DFT results

In$_{4}$AsP$_{3}$ (010) (space group #38), In$_{2}$AsP-terminated, with In$_{2}$P$_{2}$ beneath, from the bulk band edges; hybrid DFT (HSE06); electron affinity: 4.3 eV
2H-AgFeO$_{2}$ (11-20) (space group #194), AgFeO$_{2}$-terminated, with AgFeO$_{2}$ beneath, from the bulk band edges; hybrid DFT (HSE06); electron affinity: 3.3 eV